DFT results

cubic ScNiSb(110) on a cubic K2Se(110) substrate / r2SCAN+rVV10 / ideal work of separation (W_sep): 0.906 J/m² / shortest interatomic distance across the interface: 2.43 Å / interface dipole potential step ΔV: 2.45 eV
baddeleyite-type HfO2(001) covered by W(110) / r2SCAN+rVV10 (remark: this method failed a lab check: a work of adhesion's change between two substrates) / separation work: 2.19 J/m² / work of adhesion (capped at twice the metal surface energy): 2.19 J/m² / contact angle θ: 116 degrees
hexagonal La(0001) on a cubic BAs(110) substrate / r2SCAN+rVV10 (remark: this method failed a lab check: work of separation) / ideal work of separation (W_sep): 2.34 J/m²
fcc Cu(100) on a tetragonal Ba4Sb2O(001) substrate / r2SCAN+rVV10 (remark: this method failed a lab check: work of separation) / ideal work of separation (W_sep): 1.06 J/m²